Compound & Space group & Functional & Result \\
\hline
CmBO$_{3}$ & Cmc2$_{1}$ & DFT (r2SCAN) & crystal density 9.33 g/cc; energy relative to the most stable decomposition products 95 meV atom⁻¹; cohesive energy 6.79 eV atom⁻¹ \\
Ni3Bi2Te2 & R-3c & DFT (r2SCAN) & crystal density 9.63 g/cc; energy relative to the most stable decomposition products 162 meV atom⁻¹; cohesive energy 3.26 eV atom⁻¹; electronic density of states at the Fermi level N(E$_{F}$) 0.36 per eV per atom \\
tetragonal Ni2Si2Tm & I4/mmm & DFT (PBE) & formation enthalpy -0.85 eV atom⁻¹ \\
Pr$_{3}$S$_{3}$I$_{2}$Cl & P$\bar{3}$ & DFT (PBE) & V/N 39.0 Å^3/atom \\
Ag$_{2}$RuO$_{2}$(AsO$_{4}$) & C2/m & DFT (r2SCAN) & V/N 13.4 Å^3/atom \\
Na$_{2}$AcCmTe$_{4}$ & I$\bar{4}$m2 & DFT (r2SCAN) & maximum local moment m$_{max}$ 6.86 Bohr magnetons; μ_0M_s 0.00 T; magnetic energy difference ΔE = E$_{other}$ − E$_{FM}$ (lowest-energy other order) -4 meV per magnetic atom \\
Mo$_{2}$I$_{3}$Cl$_{3}$ & Cc & DFT (r2SCAN) & net magnetic moment μ 0.00 μ_B/atom \\
CsKCoF$_{6}$ & F$\bar{4}$3m & DFT (r2SCAN) & formation enthalpy -2.55 eV atom⁻¹ \\
KThI4 & C2/c & r2SCAN+rVV10 & net magnetic moment μ 0.00 μ_B/atom \\
CrMn$_{2}$AlB$_{4}$ & Pmmm & DFT (PBEsol) & theoretical energy gap 0.00 eV \\
Co$_{3}$PdF$_{12}$ & P$\bar{1}$ & r2SCAN+U & current spin polarization P (maximized over direction) 0.0 %; largest altermagnetic band splitting 0.00 eV; mean altermagnetic spin-splitting energy ⟨ΔE⟩ 0.000 eV \\
Hg2SiTe4 & I-4 & r2SCAN+rVV10 & formation enthalpy -0.15 eV atom⁻¹ \\